We ran DFT-r2SCAN on a vacancy–H defect pair (Vac$_\text{B}$–H$_\text{i}$) in BN (F-43m) (ground-state configuration in each charge state) (remark: not checked against measurements) and found that its relaxation volume (charge -2, Fermi level at the valence band top) is 2.9 Å³, its relaxation volume (charge -2, Fermi level at the conduction band bottom) is 1.9 Å³, its slope of the formation energy with tensile biaxial strain in the (001) plane (charge -2, Fermi level at the valence band top) is -113 meV/%, its slope of the formation energy with tensile strain under uniaxial stress along [110] (charge -2, Fermi level at the valence band top, minimum over orientations) is -77 meV/% and its slope of the formation energy with tensile strain under uniaxial stress along [110] (charge -2, Fermi level at the valence band top, maximum over orientations) is -36 meV/%.
When the ligand redistribution SiH$_2$Cl$_2$(g) + Al(CH$_3$)$_3$(g) → SiH$_2$ClCH$_3$(g) + Al(CH$_3$)$_2$Cl(g) is calculated with transition-state theory with Eckart tunneling on PBE0-D3(BJ)//ωB97X-D3(BJ) (remark: not checked against measurements), the log10 of the rate constant in cm³ molecule⁻¹ s⁻¹ (100 °C, high-pressure limit) is -22.7, the log10 of the rate constant in cm³ molecule⁻¹ s⁻¹ (200 °C, high-pressure limit) is -21.0, the log10 of the rate constant in cm³ molecule⁻¹ s⁻¹ (300 °C, high-pressure limit) is -19.9 and the log10 of the rate constant in cm³ molecule⁻¹ s⁻¹ (400 °C, high-pressure limit) is -19.1.
We ran transition-state theory on optB88-vdW//r2SCAN+rVV10 on the reaction [C4H9S]* + Ru(EtCp)2 → EtCp* + [C4H9S]Ru(EtCp) (Ru(EtCp)2 = bis(ethylcyclopentadienyl)ruthenium) at a full inhibitor layer of butanethiol (bound by BuSH → C4H9S* + ½ H2; 5.6 per nm²) on bare TiN(100) (1.78 nm² cell, gas at 10 Pa) (remark: not checked against measurements; from a constrained structure, not a true saddle; its electronic state is in doubt; the final products' energy is unknown; the reference layer relaxed to a lower form; with estimated vibrations) and found that its log10 of the net rate per site in s⁻¹, ignoring competing reactions (150 °C) is -85.8, its log10 of the net rate per site in s⁻¹, ignoring competing reactions (250 °C) is -69.6 and its log10 of the net rate per site in s⁻¹, ignoring competing reactions (350 °C) is -58.5.
When the etch step (*O)3SiBr + HCl(g) → (*O)2SiBrCl + *OH (HCl breaking the Si-O back bond) on α-cristobalite SiO$_2$(101) surface with 4.9 single silanols/nm² (1.63 nm² supercell) is calculated with transition-state theory on HSE06-D3(BJ)//r2SCAN+rVV10 with a CCSD(T) cluster correction (remark: r2SCAN+rVV10 missed its lab check on barriers), the log10 of the rate of crossing the barrier in s⁻¹ (from the gas at 1 Torr, per free site, 25 °C) is -26.2, the log10 of the rate of crossing the barrier in s⁻¹ (from the gas at 1 Torr, per free site, 250 °C) is -14.1, the log10 of the rate of crossing the barrier in s⁻¹ (from the gas at 1 Torr, per free site, 600 °C) is -7.6, the log10 of the rate constant of crossing the barrier in s⁻¹ (from the adsorbed state, 25 °C) is -21.4, the log10 of the rate constant of crossing the barrier in s⁻¹ (from the adsorbed state, 250 °C) is -7.2 and the log10 of the rate constant of crossing the barrier in s⁻¹ (from the adsorbed state, 600 °C) is 0.4.
We ran optB88-vdW//rev-vdW-DF2 on the dissociation step *Al(CH$_3$)$_2$ → *Al(CH$_3$) + *CH$_3$ on the (10-11) facet of Ru (remark: this method puts whole depositions too far uphill) and found that its reaction energy (each species adsorbed separately) is -0.79 eV.
We ran transition-state theory on optB88-vdW//r2SCAN+rVV10 on the reaction MoF6 → MoF5* + F* at a full inhibitor layer of bis(dimethylamino)dimethylsilane (bound by SiMe2(NMe2)2 → SiC4H12N* + C2H6N*; 1.3 per nm²) on W(110) (clean surface) (surface cell area 1.48 nm², p = 10 Pa) (remark: not checked against measurements; an unconfirmed saddle; other bonds change too; the inhibitors move aside, over an unknown barrier; with estimated vibrations) and found that its log10 of the rate constant of the reaction from the adsorbed state in s⁻¹ (400 °C) is 12.4.
We ran optB88-vdW//rev-vdW-DF2 on the CH$_3$ adlayer on the Si-terminated RhSi(011) surface (MnP-type structure, axes b < a < c) (1.58 nm² surface supercell) (remark: not checked against measurements) and found that its mean adsorption energy per adsorbate (negative if bound) (0.6 per nm²) is -2.62 eV, its mean adsorption energy per adsorbate (negative if bound) (2.5 per nm²) is -2.63 eV, its mean adsorption energy per adsorbate (negative if bound) (3.8 per nm²) is -2.60 eV, its mean adsorption energy per adsorbate (negative if bound) (5.1 per nm²) is -2.59 eV, its mean adsorption energy per adsorbate (negative if bound) (6.3 per nm²) is -2.39 eV and its mean adsorption energy per adsorbate (negative if bound) (7.6 per nm²) is -2.25 eV.
When an O atom (neighbours Ga at 1.82 Å (which has 4 O), Ga at 1.90 Å (4 O), Ga at 1.92 Å (5 O); 2.94 Å from the defect) at an O vacancy (charge +1; the missing O was bonded to 3 Ga; nearest metals Ga at 1.7 Å, Ga at 1.7 Å, Ga at 1.8 Å, Ga at 3.7 Å and Ga at 3.7 Å) in Ga$_2$O$_3$ with an amorphous structure is calculated with DFT-r2SCAN (remark: not checked against measurements; a learned potential made the glass; this form is never the stable one in HSE06), the isotropic ¹⁷O hyperfine coupling is -72.0 MHz, the principal ¹⁷O hyperfine value (smallest in size) is -57.0 MHz, the principal ¹⁷O hyperfine value (middle in size) is -58.0 MHz and the principal ¹⁷O hyperfine value (largest in size) is -100 MHz.
When cubic rocksalt (B1) GaN doped with silicon on 6.25% of the cation sites, charge-balanced by vacancies on 2.08% of the cation sites (zero external stress, random alloy modelled by one Ga$_{44}$Si$_3$N$_{48}$ SQS) is calculated with DFT-PBEsol (remark: not checked against measurements), the lattice constant a is 4.203 Å.
When an ordered monolayer of the phosphonic acid C6H6F9O3P (R-PO(OH)2 → RPO3H* + H*, R = 1H,1H,2H,2H-perfluorohexyl, H* on a surface anion) on α-Al$_2$O$_3$ (surface orientation (0001), no adsorbates) (areal density 2.04 nm⁻², 2-molecule supercell) is calculated with rev-vdW-DF2 (remark: this kind of calculation missed its lab check; protons moved, so the layer isn't quite the equation's product; includes a rearrangement of the surface), the monolayer thickness (from the uncoated surface's top atom to the molecules', not counting H) is 7.7 Å.
When an O atom (neighbours In at 2.09 Å (which has 5 O), In at 2.10 Å (5 O), In at 2.21 Å (6 O); 2.7 Å from the defect) at an O vacancy holding one H (charge +1; as H on metal; the missing O was bonded to 3 In and 1 Zn; nearest metals In at 2.1 Å, In at 2.2 Å, Zn at 2.4 Å, In at 2.8 Å and In at 3.4 Å) in amorphous multicomponent oxide with In, Ga and Zn cations in a mole ratio of 10:1:1 is calculated with HSE06 ΔSCF on r2SCAN geometries (remark: not checked against measurements; a learned potential made the glass; without the cell's charged background, about 0.2 eV higher per unit of positive charge), the core-level O 1s binding-energy shift (relative to its element's mean in the defect-free film) is -0.20 eV.
When electron-attachment-induced OH loss from gas-phase PO(OH) giving PO⁻ is calculated with PBE0-D3(BJ)//ωB97X-D3(BJ) (remark: not checked against measurements), the thermochemical threshold energy at 0 K is 3.41 eV.